Simulation summary

formula  system  method  remark  adatom adsorption energy vs. free atom, sign chosen so that positive means bound [eV]
single Zn adatom on β-Si3N4(10-10) with 4.5 NH2 and 4.5 NH per nm²  unreacted adsorbed state  HSE06+D3(BJ)//r2SCAN+rVV10  the same calculation in r2SCAN+rVV10 missed its lab check  0.40
one adsorbed Sb atom on an Pt(111) substrate  unreacted adsorbed state  r2SCAN+rVV10  this method missed its lab check; the program warned about an electronic state  5.04
a single Fe adatom on bare Si(100), with buckled dimers (p(2×2))  unreacted with the surface  rev-vdW-DF2  the same calculation in r2SCAN+rVV10 missed its lab check; an atom lies within the surface; the intact adatom is only metastable  3.92
single Fe adatom on a free monolayer of MoS2, with one top S in 16 missing  unreacted adsorbed state  r2SCAN+rVV10  this method missed its lab check  3.76
a single Mg adatom on monolayer MoSe2  unreacted with the surface  DFT-PBEsol  the same calculation in r2SCAN+rVV10 missed its lab check  0.43
a single In adatom on bare rutile TiO2(110)  unreacted with the surface  r2SCAN+rVV10  this method missed its lab check; depends on the slab's thickness  2.72